Computed values

SrBiGaS$_4$ (P2$_1$/m) | r2SCAN shifted to the HSE06 gap with spin–orbit coupling | static refractive index n(0) 2.73 | high-frequency dielectric constant 7.45 | index of refraction at 589 nm 3.26 | long-wavelength birefringence 0.169 | Δn at 589 nm 0.008 | photon energy at which the direct absorption coefficient reaches 1 μm⁻¹ 2.17 eV
CdPSe$_2$S (C2/m) | r2SCAN+rVV10 shifted to the HSE06 gap | static refractive index n(0) 2.59 | high-frequency dielectric constant 6.72 | index of refraction at 589 nm 2.78 | long-wavelength birefringence 0.310 | Δn at 589 nm 0.393 | photon energy at which the direct absorption coefficient reaches 1 μm⁻¹ 3.11 eV